Within transition-state theory on HSE06-D3(BJ)//r²SCAN+rVV10, tetrakis(ethylmethylamido)hafnium adsorbed on a full inhibitor layer of ethanol (bound by EtOH + OH* → C2H5O* + H2O; 5.9 per nm²) on amorphous HfO<sub>2</sub> with 6.7×10¹⁴ OH/cm² (A = 1.19 nm², P = 10 Pa) (remark: not checked against measurements; crowded by its periodic images; one patch of a glass that a learned potential made; with estimated vibrations) is found to have a log10 θ<sub>mol</sub>,eq (fractional, non-reactive) at 250 °C of -7.6.